First-principles data

Formula; System; Method; Remark; log10 of the surface reaction rate constant relative to the adsorbed state, k in s⁻¹, T = 250 °C
amorphous SiO2 with 4.1 OH per nm²; "reaction O-H* + RuO4 → O-RuO3(OH)* at a full inhibitor layer of butyl(dimethylamino)dimethylsilane (bound by SiMe2(nBu)(NMe2) + H* → SiC6H15* + C2H7N; 2.1 per nm²), 1.45 nm² cell, gas at 10 Pa"; transition-state theory on rev-vdW-DF2//r²SCAN+rVV10; "not checked against measurements; one patch of a glass that a learned potential made; the slab has a lower form; with estimated vibrations"; -2.2
clean ruthenium (0001) surface; "reaction [C5H6O2]H* + Ru(EtCp)(dmpd) → [C5H6O2]Ru(EtCp)* + Hdmpd (Ru(EtCp)(dmpd) = (2,4-dimethylpentadienyl)(ethylcyclopentadienyl)ruthenium) at a full inhibitor layer of acetylacetone (enol) (bound by Hacac → C5H7O2* + ½ H2; 2.5 per nm²), 1.57 nm² supercell, gas pressure 10 Pa"; transition-state theory on optB88-vdW//r²SCAN+rVV10; "not checked against measurements; from a constrained structure, not a true saddle; the top may be a constrained point on the way into the layer; with estimated vibrations"; -4.6
amorphous Si3N4 with surface densities of 4.3 NH2 and 4.3 NH per nm²; "reaction [C2H3O2]* + TiCl4 → Cl* + [C2H3O2]TiCl3 at a full inhibitor layer of acetic acid (bound by AcOH + NH2* → C2H3O2* + NH3; 4.3 per nm²), 1.16 nm² supercell, gas pressure 10 Pa"; transition-state theory on optB88-vdW//r²SCAN+rVV10; "not checked against measurements; its edge-sharing tetrahedra may be unusually reactive; one patch of a glass that a learned potential made; the slab has a lower form; with estimated vibrations"; -2.1
clean copper (111) surface; reaction SiH2I2 → SiHI2* + H*, 0.88 nm² supercell, gas pressure 10 Pa; transition-state theory on rev-vdW-DF2//r²SCAN+rVV10; "this method missed its lab check on sticking probabilities; the adsorbed molecule has a nearly broken bond; with estimated vibrations"; 2.0
OH-terminated amorphous HfO2 (6.7 OH nm⁻²); "reaction O-[C3H9Si]* + Hf(MeCp)2Me2 → O-Hf(MeCp)2Me* + [C3H9Si]Me (Hf(MeCp)2Me2 = dimethylbis(methylcyclopentadienyl)hafnium) at a full inhibitor layer of (dimethylamino)trimethylsilane (bound by SiMe3(NMe2) + H* → SiC3H9* + C2H7N; 2.5 per nm²), 1.19 nm² supercell, gas pressure 10 Pa"; transition-state theory on HSE06-D3(BJ)//r²SCAN+rVV10; "not checked against measurements; from a constrained structure, not a true saddle; one patch of a glass that a learned potential made; with estimated vibrations"; -25.5
clean tungsten (110) surface; "reaction HfCpCl3 → Hf(C5H5)Cl2* + Cl* (HfCpCl3 = trichloro(cyclopentadienyl)hafnium) at a full inhibitor layer of aniline (bound by aniline → C6H6N* + ½ H2; 2.0 per nm²), 1.48 nm² supercell, gas pressure 10 Pa"; transition-state theory on optB88-vdW//r²SCAN+rVV10; "not checked against measurements; from a constrained structure, not a true saddle; with estimated vibrations"; 12.5
OH-terminated amorphous Al2O3 (7.2 OH nm⁻²); "reaction Mo(cht)(CO)3 → Mo(cht)(CO)2* + CO (Mo(cht)(CO)3 = tricarbonyl(cycloheptatriene)molybdenum) at a full inhibitor layer of ethanol (bound by EtOH + OH* → C2H5O* + H2O; 5.4 per nm²), 1.11 nm² supercell, gas pressure 10 Pa"; transition-state theory on optB88-vdW//r²SCAN+rVV10; "not checked against measurements; from a constrained structure, not a true saddle; one patch of a glass that a learned potential made; the slab has a lower form; with estimated vibrations"; -40.2
clean molybdenum (110) surface; "reaction iPrOH → C3H7O* + H* (by C-H scission; iPrOH = isopropanol), 1.12 nm² supercell, gas pressure 10 Pa"; transition-state theory on optB88-vdW//r²SCAN+rVV10; "r2SCAN+rVV10 missed its lab check on sticking probabilities; with estimated vibrations"; 7.0
clean TiN(100); "reaction [C5H4N]* + RuCp2 → C5H5* + [C5H4N]Ru(C5H5)* (RuCp2 = bis(cyclopentadienyl)ruthenium) at a full inhibitor layer of pyridine (bound by pyridine → C5H4N* + ½ H2; 4.5 per nm²), less one molecule per cell,, 1.78 nm² supercell, gas pressure 10 Pa"; transition-state theory on rev-vdW-DF2//r²SCAN+rVV10; "not checked against measurements; a structure isn't fully relaxed; from a constrained structure, not a true saddle; with estimated vibrations"; -50.5
amorphous TiO2 with 4.1 OH per nm²; reaction Hf(NO3)4 → Hf(NO3)3* + NO3*, 1.46 nm² cell, gas at 10 Pa; transition-state theory on ωB97M-V//r²SCAN+rVV10; "r2SCAN+rVV10 missed its lab check on sticking probabilities; a lower path may exist; one patch of a glass that a learned potential made"; 4.8
Cu2O(100) with 5.6 bridging OH per nm² (a model of copper's native oxide); reaction Hf(NO3)4 → Hf(NO3)3* + NO3*, 1.43 nm² cell, gas at 10 Pa; transition-state theory on HSE06-D3(BJ)//r²SCAN+rVV10; "r2SCAN+rVV10 missed its lab check on sticking probabilities; with estimated vibrations"; -1.6